- K₄Pt₂SSe₃ [#5]: r²SCAN+SOC ΔE_mix vs. Immm K₂PtSe₂ and Immm K₂PtS₂ 4.493 meV atom⁻¹